Calculated properties

- CaCrP2O7 (P-1), neutral O vacancy (site 1 of 7), 44-atom cell: DSH (remark: not the ground state) calculated widest band gap in the vicinity of the Fermi level 6.545 eV, calculated gap between the highest occupied and lowest unoccupied levels 6.545 eV, total magnetic moment per cell 16 μB, maximum local spin moment 3.403 μB
- Pd₅S (P1̄): r2SCAN N(E) within ~0.4 eV of EF 0.813 states/eV per atom, modulus of rigidity (Hill average) 36.33 GPa, Young's modulus (Voigt–Reuss–Hill average) 101.2 GPa, Hill-averaged Poisson ratio 0.393, longitudinal wave speed cL in a polycrystal 4.427 km/s, transverse acoustic velocity vT in polycrystalline form 1.861 km/s
- Mg7In4Sn (P-3m1), neutral Mg vacancy (site 4 of 4), 48-atom cell, from the pure elements: mBEEF (remark: doubtful: it includes the strain energy of another functional's geometry) defect formation enthalpy ΔHf 0.94 eV
- MoCaSiO₅ (C2/c): PBEsol (remark: doubtful: the moment doesn't fit the electron count, so bands are partly filled on this k-mesh) maximum local spin moment 0.934 μB
- LaOH (F4̄3m), P_O, 1 in 8: PBEsol total magnetic moment per cell 0.928 μB, maximum local spin moment 0.383 μB
- (100) AlPtLaSi₂ surface (I4mm), 13.0 Å film: LDA N(E) within ~0.2 eV of EF 0.328 states/eV per atom
- (112̄0) Al₄RhYGe₂ surface (R3̄m), 4.1 Å film: r2SCAN mean NN distance 2.489 Å, film thickness (nucleus to nucleus) 2.508 Å, shortest nearest-neighbor distance 2.365 Å
- (101̄0) LuNaO₂ surface (R3̄m), 9.5 Å film: PBEsol ionization potential 2.79 eV
- (100) CaBa₂B₂S₆ surface (C2/m), 5.0 Å film: HSE06 mean NN distance 2.131 Å, film thickness (nucleus to nucleus) 4.876 Å, shortest nearest-neighbor distance 1.778 Å
- NiGa2O4 (I41/amd), Pb substituting for Ga, 1 in 8: PBEsol ΔE_sub 3.60 eV
- Ga₉Ir₂Y₃ (C2/m), In_Ga (8-fold site), 1 in 18: r2SCAN ΔE_sub 0.48 eV
- Y3PTe2 (P-3m1), (10-10) surface, 7.1 Å film: AM05 work function φ 2.94 eV
- (001) PdNb₈ surface (Fmmm), 6.9 Å film: PBEsol N(E) within ~0.2 eV of EF 1.300 states/eV per atom
- Cr₂Mo (Fd3̄m): optB86b-vdW N(E) within ~0.4 eV of EF 1.354 states/eV per atom
- Al₅Ag₂Sr (Immm), neutral V_Al (2-fold site), 32-atom cell: PBEsol N(E) within ~0.4 eV of EF 0.308 states/eV per atom
- Al₄GaB₃N₈ (Cm): ωB97X calculated widest band gap in the vicinity of the Fermi level 11.04 eV, calculated gap between the highest occupied and lowest unoccupied levels 11.04 eV
- ordered MoVS₃.₅Te₀.₅ (P3m1): rVV10 N(E) within ~0.4 eV of EF 0.335 states/eV per atom, electron spin polarization in an energy window around EF -28.95 %, maximum local spin moment 0.805 μB
- BaAu11Zn (C2/m): PET-OMat-S (machine-learned potential) bulk elastic modulus 96 GPa
- CuNi₂Ti (Pmmn): PET-OMat-S (machine-learned potential) atomic volume 12.1 Å3/atom
- CeSrI₄ (C2/c): HSE06 maximum local spin moment 0.997 μB
- In₂ZnPt₉ (P4/mmm): HSE06 N(E) within ~0.4 eV of EF 0.561 states/eV per atom
- MoZr₂Hf₂C₅ (R3m), neutral V_C (site 1 of 5), 30-atom cell: r2SCAN avg. 1NN radial relaxation around the defect (+ outward, − inward) 0.098 Å, largest displacement of a host atom 0.111 Å
- ZnAg₂La (R3̄m), neutral V_Zn, 32-atom cell, from the pure elements: r2SCAN defect formation enthalpy ΔHf 1.03 eV
- LaInAl (P31m), Ag substituting for In, 1 in 9: r2SCAN ΔE_sub 0.51 eV